Calculated properties

HSE06 run on CsAgThS3 (space group Cmcm, #63) finished: computed least direct gap = 3.35 eV
r²SCAN run on CaAg3Ga2(110) (space group Cmmm, #65) finished: surface energy = 0.85 J/m2